Computed values

Task: estimate the DFT (r2SCAN) result for the (110) surface of Hf4PdCu [P4/mmm] (11.2 Å film).
Answer: nearest-neighbor distance averaged over all atoms 2.749 Å, distance between the top and bottom atomic planes of the slab 8.887 Å and shortest interatomic distance 2.678 Å

Q: What does DFT (r2SCAN) give for the (100) surface of Sr2BeP2 [Cmc21] (7.9 Å film)?
A: The nearest-neighbor distance averaged over all atoms is 2.384 Å, the distance between the top and bottom atomic planes of the slab is 6.502 Å and the shortest interatomic distance is 1.912 Å.

Q: What does DFT-PBEsol give for the (100) surface of TbVO4 [I41/amd] (10.7 Å film)?
A: The nearest-neighbor distance averaged over all atoms is 1.799 Å, the distance between the top and bottom atomic planes of the slab is 9.644 Å and the shortest interatomic distance is 1.662 Å.

Task: estimate the DFT (r2SCAN) result for the (100) AuNb$_{8}$ surface [I4/mmm] (film thickness 19.3 Å).
Answer: nearest-neighbor distance averaged over all atoms 2.792 Å, distance between the top and bottom atomic planes of the slab 17.90 Å and shortest interatomic distance 2.629 Å

Task: estimate the DFT-PBEsol result for a (10$\bar{1}$0) surface slab of Cu$_{2}$LaMg (thickness of about 8 Å, with substitution of the outermost Cu by Co).
Answer: nearest-neighbor distance averaged over all atoms 2.472 Å, out-of-plane distance between the outermost atoms 6.535 Å and first-neighbor distance from a substitutional site to the film's host atoms 2.445 Å

Q: What does DFT-PBEsol give for the (101) surface of FeIr4Zn [P4/mmm] (10.5 Å film) (remark: not the ground state)?
A: The nearest-neighbor distance averaged over all atoms is 2.564 Å, the distance between the top and bottom atomic planes of the slab is 9.333 Å and the shortest interatomic distance is 2.506 Å.

Task: estimate the DFT (r2SCAN) result for the (11$\bar{2}$0) C40 titanium disilicide surface (film thickness 8.6 Å).
Answer: nearest-neighbor distance averaged over all atoms 2.521 Å, distance between the top and bottom atomic planes of the slab 7.018 Å and shortest interatomic distance 2.471 Å

Task: estimate the DFT (r2SCAN) result for the (110) GaHf$_{3}$N surface [Cmcm] (film thickness 6.4 Å).
Answer: nearest-neighbor distance averaged over all atoms 2.255 Å, distance between the top and bottom atomic planes of the slab 5.203 Å and shortest interatomic distance 2.039 Å